Calculated properties

RPBE + defect scattering theory predicts that the rearranged defect that replaces one Au with N in monoclinic AuAl [P21/m, no. 11] (beta = 92°) (remark: not checked against measurements; less reliable, as a host atom has left its site) has an average residual resistivity per at.% over crystal directions, dilute limit of 24.8 μΩ cm per at.%.
LAK + defect scattering theory gives B(i)-Va(Nb) in hexagonal NbSi2 [P6222, no. 180] (in a hole beside the vacant site) (remark: not checked against measurements) an average residual resistivity per at.% over crystal directions, dilute limit of 80.8 μΩ cm per at.%.
RPBE + defect scattering theory gives O(i)-Va(Al) in monoclinic Al8Mo3 [C2/m, no. 12] (Al(4i) vacancy, first neighbor Al at 2.65 Å, β = 101°) (remark: not checked against measurements; only the initial slope, as a whole at.% may add far less; may not be converged with the cell's size) an average residual resistivity per at.% over crystal directions, dilute limit of 4340 μΩ cm per at.%.
r2SCAN + defect scattering theory gives C(i)-Va(Os) in cubic OsSi [Pm-3m, no. 221] (remark: not checked against measurements; spin-orbit coupling would change it) a residual resistivity increase per at.% of defects, dilute limit of 19.4 μΩ cm per at.%.
r2SCAN + defect scattering theory predicts that interstitial N next to a vacancy of Ti in Ti5Si3 [P63/mcm] (vacancy on the 4d Ti site) (remark: not checked against measurements; only the initial slope, as a whole at.% may add far less; only metastable, as the same atoms are lower as a pair) has an average residual resistivity per at.% over crystal directions, dilute limit of 111 μΩ cm per at.%, a residual resistivity increase per at.% of defects along [100], dilute limit of 129 μΩ cm per at.% and a dilute-limit defect resistivity per at.% for current along c of 75.9 μΩ cm per at.%.
r2SCAN + defect scattering theory predicts that O(i)-Va(Al) in cubic Al2La [Fd-3m, no. 227] (remark: not checked against measurements) has a residual resistivity increase per at.% of defects, dilute limit of 48.5 μΩ cm per at.%.
r2SCAN + defect scattering theory gives interstitial O next to a vacancy of Al in Al3Nb [I4/mmm] (vacancy on the 2b Al site, D022 structure) (remark: not checked against measurements; only the initial slope, as a whole at.% may add far less) an average residual resistivity per at.% over crystal directions, dilute limit of 583 μΩ cm per at.%, a residual resistivity increase per at.% of defects along [100], dilute limit of 581 μΩ cm per at.% and a dilute-limit defect resistivity per at.% for current along c of 588 μΩ cm per at.%.
LAK + defect scattering theory gives F at a vacancy of Cu near Cu on Al's site in CuAl [C2/m] (replacing one 2d Al atom, cell with β = 125°) (remark: not checked against measurements; another form has nearly the same energy) an average residual resistivity per at.% over crystal directions, dilute limit of 20.7 μΩ cm per at.%.
LAK + defect scattering theory gives one extra Zr atom in hexagonal Zr4Al3 [P6/mmm, no. 191] (kick-out configuration on an Al site) (remark: not checked against measurements; less reliable, as a host atom has left its site) an average residual resistivity per at.% over crystal directions, dilute limit of 105 μΩ cm per at.%.
LAK + defect scattering theory gives the rearranged defect that began as N on Al's site in Al3Li [Pm-3m] (remark: not checked against measurements; a host atom left its site as it relaxed; another form has nearly the same energy) a residual resistivity increase per at.% of defects, dilute limit of 13.2 μΩ cm per at.%.
PBEsol + defect scattering theory gives O(i)-Va(Ca) in cubic Al2Ca [Fd-3m, no. 227] (remark: not checked against measurements) a residual resistivity increase per at.% of defects, dilute limit of 15.9 μΩ cm per at.%.
RPBE + defect scattering theory gives N(i)-Va(Al) in trigonal Pt2Al3 [P-3m1, no. 164] (Al(1a) vacancy) (remark: not checked against measurements; only metastable, as the same atoms are lower as a pair) an average residual resistivity per at.% over crystal directions, dilute limit of 50.8 μΩ cm per at.%.